Calculated properties

Compound, System, Method, Minimum adsorbate–surface C–Rh distance [angstrom], Longest C–C bond in the adsorbed species [angstrom], Longest Rh-C bond length in the adsorbate [angstrom]
Rh(EtCp)(cod) adsorbed on Rh(111) precovered with 1.3 (EtCp) per nm², "1.57 nm² cell, cod: 1,5-cyclooctadiene", rev-vdW-DF2, 2.25, 1.54, 2.40